{"compound": "silver platinum fluoride AgPtF₆", "space_group": "P-1", "method": "r²SCAN shifted to the HSE06 gap", "computed onset–gap separation (E_onset − E_gap) [eV]": 0.07, "photon energy hν at the 10 per micron onset of direct absorption [eV]": 1.95, "coefficient of direct absorption for 589 nm light [per μm]": 47, "ideal PCE at 0.5 μm absorber thickness (direct transitions only) [%]": 25.2}